DFT results

clean Mo(110), band of the antisymmetric N-C stretch of CH3 bonded to N (mixed with the rock of CH3 bonded to N; one mode per cell) at the reacting site before the step NMe2* → NMe* + CH3* (earlier: NMe2 is adsorbed alone), slab model with a cell area of 1.1 nm²
functional: rev-vdW-DF2
average length of the stretching bonds: 1.474 Å

cyclo[C(CHO)CHCHCHCH]* + O* → cyclo[C(CO)CHCHCHCH]* + OH* on Rh(100)
functional: harmonic transition-state theory on r2SCAN+rVV10//rev-vdW-DF2
remark: the same calculation in rev-vdW-DF2 missed its lab check on barriers
log10(k$_{f}$/s⁻¹) at 200 °C, per site at unit coverages: 2.9
log10(k$_{f}$/s⁻¹) at 300 °C, per site at unit coverages: 4.5
log10(k$_{f}$/s⁻¹) at 400 °C, per site at unit coverages: 5.7
log10(k$_{rev}$/s⁻¹) at 300 °C, per site at unit coverages: 5.3

a-SiO$_{2}$ (1.4 free OH nm⁻²), etch step (*O)2SiF2 + Cl2(g) → (*O)SiClF2 + *OCl (Cl2 breaking the Si-O back bond; once the site has reacted with 1 HF), Si site with initial bond lengths Si-F 1.58, 1.58 Å and Si-O 1.59, 1.61 Å, breaking the 1.61 Å bond, 1.45 nm² cell
functional: r2SCAN+rVV10
remark: one patch of a glass that a learned potential made; one site of one small amorphous model; other bonds change too; the surface is metastable, as it has a lower form; charges from the smooth valence density
AIM atomic charge of the reacting O at the TS geometry: -1.27 e
AIM atomic charge of the reacting Si at the TS geometry: 3.20 e

a free-standing (110) film of 6 cation layers cut from rutile (P42/mnm) TiO2, 2×1 cell, bare, doped with 2 La for Ti and 1 O vacancy per 38 Å² cell, dopants in the outermost cation layer
functional: r2SCAN+rVV10
remark: not checked against measurements
solution energy (taking up hexagonal La2O3 and giving off rutile TiO2): 0.245 eV per La
change in vacuum-level discontinuity on dopant incorporation (surface near the dopants minus remote surface): -0.23 eV